an optimally tuned hybrid (PBE-based, with a spin-orbit correction) gives MgBeTe<sub>2</sub> [I-42d] a calculated excess of the least direct gap over the band gap, by the optimally tuned hybrid of 0.00 eV.
HSE06 predicts that Ba<sub>2</sub>MnB<sub>6</sub>O<sub>12</sub> [R-3] has a calculated least direct gap of 5.31 eV.
r²SCAN+rVV10 predicts that In5Te [Cm] has a magnetic moment of 0.00 μB per atom.
r2SCAN predicts that Hf<sub>2</sub>Fe<sub>7</sub> [C2/m] has a density of 10.07 g/cm³, an energy above competing phases of 32 meV/atom, a cohesive energy of 5.18 eV/atom and a states at Fermi level of 0.54 per eV per atom.
r2SCAN predicts that LiSi<sub>3</sub>P<sub>3</sub> [Pbam] has a magnetic moment of 0.00 μB per atom.
r2SCAN predicts that FeGa4Al [I4/mcm] has a formation energy of -0.05 eV per atom.
RPA, on RPBE's structures gives the (101) facet of Pt<sub>6</sub>GaGe [I-42m] an adsorption energy of CO in the RPA of -1.63 eV.
r²SCAN+U predicts that Mn<sub>2</sub>CrSbO<sub>6</sub> [R3] has a shear modulus of 60 GPa and a Young's modulus of 160 GPa.
r2SCAN gives the (01-18) facet of MgSn<sub>2</sub>O<sub>3</sub> [R-3] a surface energy of 0.06 J/m².
r²SCAN+rVV10 gives Co<sub>2</sub>(HPO<sub>2</sub>S)(HPO<sub>3</sub>)·2H<sub>2</sub>O [Pca2<sub>1</sub>] a bulk modulus of 45 GPa.
r2SCAN predicts that stillwellite-type lanthanum borogermanate [P3<sub>1</sub>] has an electronic permittivity by r2SCAN of 3.45.
r²SCAN+rVV10 gives the (211) facet of Hf<sub>2</sub>NbGe<sub>2</sub> [P4/mbm] a surface energy of 2.22 J/m².
r2SCAN predicts that Pr<sub>2</sub>Ir<sub>3</sub>Al [P6<sub>3</sub>/mmc] has a mean surface energy of the equilibrium shape of 1.55 J/m², a share of the equilibrium shape on its main form of face of 39 %, a flatness of the equilibrium shape of 1.09, an elongation of the equilibrium shape of 1, a sphericity of the equilibrium shape of 0.96 and a formation energy of a 5 nm particle of -0.598 eV per atom.
r²SCAN+rVV10 predicts that HgCd<sub>4</sub>Se<sub>5</sub> [P3m1] has a density of 6.08 g/cm³, an energy above competing phases of 7 meV/atom and a cohesive energy of 2.58 eV/atom.
r²SCAN+rVV10 predicts that the (001) facet of arsenopyrite iron arsenic sulfide (remark: about 0.4 eV more on a face of like energy) has a semilocal electron affinity of 4.45 eV and a semilocal ionisation energy of 5.29 eV.
PBEsol gives the (111) facet of La<sub>3</sub>Si [Pnma] a surface energy of 0.93 J/m².
r2SCAN gives ScCu<sub>2</sub>In<sub>5</sub> [Cmcm] a formation energy of -0.14 eV per atom.
r2SCAN gives a dilute Hf solute in Ti4GeSi3 [P21/m] a heat of solution of Hf of -1.33 eV, a heat of solution of Hf at saturation of 0.35 eV and a change of volume by one atom of Hf of 4.8 Å³.
HSE06 gives a neutral vacant O site in La<sub>4</sub>Ti<sub>3</sub>O<sub>12</sub> [R-3] (O-rich) a formation energy of 5.83 eV.
the study of doping limits (r²SCAN, against HSE06's band edges) gives Zr3N4 [Pnma] a n-type doping limit below the conduction-band bottom of -0.25 eV, a p-type doping limit above the valence-band top of 0.76 eV and a lower doping limit of -0.25 eV.
r2SCAN gives the (111) facet of HfZrCuSi<sub>4</sub> [Cmcm] a work function of 4.26 eV.
r2SCAN predicts that KCuZrS3 [Cmcm] has a density of 3.71 g/cm³, an energy above competing phases of -73 meV/atom and a cohesive energy of 4.70 eV/atom.
r2SCAN gives Lu<sub>2</sub>O<sub>2</sub>(O<sub>2</sub>) [C2/m] a density of 9.47 g/cm³, an energy above competing phases of 25 meV/atom and a cohesive energy of 6.53 eV/atom.
r²SCAN+rVV10 gives AgAsO<sub>3</sub> [P-1] a formation energy of -0.96 eV per atom.
r2SCAN predicts that the (211) surface of zinc-blende GeSi [F-43m] (remark: may be polar) has a surface energy of 1.41 J/m².
RPBE gives In3Te4 [R-3m] (remark: on (0001)) a double layer's capacitance in RPBE of 12.0 μF/cm² and a potential of zero charge in RPBE of 0.09 V.
r2SCAN predicts that interstitial H in higher manganese silicide Mn<sub>4</sub>Si<sub>7</sub> has a binding energy of one added H atom of -1.21 eV, a volume that one added H atom takes up of 2.6 Å³ and a change of the cell's net moment with one H atom added of 1 μB.
r2SCAN predicts that MgV<sub>4</sub>O<sub>10</sub> [P-1] has a bulk modulus of 73 GPa.
r2SCAN gives the (331) surface of Sr6In2N [Fm-3m] a work function of 2.92 eV.
r2SCAN gives GaAl<sub>2</sub>As<sub>3</sub> [Cc] a density of 4.22 g/cm³, an energy above competing phases of 3 meV/atom and a cohesive energy of 3.67 eV/atom.
HSE06 predicts that Sb2Si3O9 [P63/m] has a calculated band gap of 5.49 eV.
r²SCAN+rVV10 predicts that ZnIn<sub>2</sub>SnSb<sub>4</sub> [I-4] has a formation energy of -0.14 eV per atom.